DFT results

We ran TASK on the rutile-type WO2 (101) surface (t_film = 9.4 Å) and found that its density of states within about 0.2 eV of the Fermi energy is 0.106 states/eV per atom.
When V5Ru2 (space group C2/m) is calculated with BEEF-vdW, the density of states within about 0.2 eV of the Fermi energy is 0.683 states/eV per atom.
When the Sc5Co (100) surface (space group C2/m) (t_film = 10.1 Å) is calculated with r2SCAN+rVV10, the density of states within about 0.2 eV of the Fermi energy is 1.281 states/eV per atom.
When the MgCu2Zn4 (0001) surface (space group R-3m) (t_film = 12.4 Å) is calculated with HSE, the density of states within about 0.2 eV of the Fermi energy is 0.252 states/eV per atom.
When the Ru3Ir (100) surface (space group Pmmn) (t_film = 4.3 Å) is calculated with HSE, the density of states within about 0.2 eV of the Fermi energy is 0.630 states/eV per atom.
We ran r²SCAN on Mg2Pd4Sn3 (space group C2/m) and found that its density of states within about 0.2 eV of the Fermi energy is 0.336 states/eV per atom.
When the Sc2Zr2Ag (110) surface (space group I4/mmm) (t_film = 4.5 Å) is calculated with GGA-PBEsol (remark: doubtful), the density of states within about 0.2 eV of the Fermi energy is 1.405 states/eV per atom.
We ran GGA-PBEsol on the (001) surface of Ag7Al3 (space group P-1) (14.0 Å film) and found that its density of states within about 0.2 eV of the Fermi energy is 0.349 states/eV per atom.
When Hf2ZrCoCu2Al3 (space group Amm2) is calculated with WC, the density of states within about 0.2 eV of the Fermi energy is 0.727 states/eV per atom.
We ran GGA-PBEsol on the MnPt3 (0001) surface (space group P63/mmc) (t_film = 6.8 Å) and found that its density of states within about 0.2 eV of the Fermi energy is 1.187 states/eV per atom, its spin polarization near the Fermi level is -0.09 % and its highest spin moment of any atom is 3.957 μB.
We ran N12 on the CaPt3Si (100) surface (space group I4mm) (t_film = 8.0 Å) (remark: doubtful) and found that its density of states within about 0.2 eV of the Fermi energy is 0.394 states/eV per atom.
When MgZr2Sn (space group I4/mmm) is calculated with LDA, the density of states within about 0.2 eV of the Fermi energy is 0.629 states/eV per atom and the average Fermi velocity is 4.128 10⁵ m/s.
When a (110) thin film of YAuCuIn (thickness ≈ 10 Å, Ag substituted for the outermost Au) is calculated with LDA, the density of states within about 0.2 eV of the Fermi energy is 0.648 states/eV per atom.
We ran HSE on the Pt8Ge (100) surface (space group I4/mmm) (t_film = 4.1 Å) and found that its density of states within about 0.2 eV of the Fermi energy is 0.962 states/eV per atom.
When VCu2 (space group P6/mmm) is calculated with r2SCAN+rVV10, the density of states within about 0.2 eV of the Fermi energy is 0.362 states/eV per atom and the average Fermi velocity is 3.968 10⁵ m/s.
When a (0001) thin film of MgAg3Zn3 (ca. 9 Å thick, in the ordered crystal's own setting) is calculated with GGA-PBEsol, the density of states within about 0.2 eV of the Fermi energy is 0.403 states/eV per atom.
When the Ti4WCo3 (110) surface (space group P4/mmm) (t_film = 4.3 Å) is calculated with BEEF-vdW, the density of states within about 0.2 eV of the Fermi energy is 1.005 states/eV per atom.
We ran BEEF-vdW on the Sc2Au4ZnGa (10-10) surface (space group R-3m) (t_film = 6.6 Å) and found that its density of states within about 0.2 eV of the Fermi energy is 0.626 states/eV per atom.
When the Mg3IrAu2 (110) surface (space group P4/mmm) (t_film = 13.4 Å) is calculated with HSE, the density of states within about 0.2 eV of the Fermi energy is 0.273 states/eV per atom.
When the LaSc2Ga4 (100) surface (space group Immm) (t_film = 4.1 Å) is calculated with HSE, the density of states within about 0.2 eV of the Fermi energy is 1.007 states/eV per atom.
We ran HSE on PdPt2Sb2 (space group R-3m) and found that its density of states within about 0.2 eV of the Fermi energy is 0.307 states/eV per atom.
We ran r2SCAN+SOC on the GaSnBi (110) surface (space group I4mm) (t_film = 12.2 Å) (remark: doubtful) and found that its density of states within about 0.2 eV of the Fermi energy is 0.465 states/eV per atom.
We ran WC on the CrIr (101) surface (space group P4/mmm) (t_film = 6.4 Å) (remark: doubtful) and found that its density of states within about 0.2 eV of the Fermi energy is 1.191 states/eV per atom, its spin polarization near the Fermi level is -2.25 % and its highest spin moment of any atom is 1.439 μB.
We ran LDA on the Ta2CN (11-20) surface (space group P3m1) (t_film = 4.8 Å) and found that its density of states within about 0.2 eV of the Fermi energy is 0.391 states/eV per atom.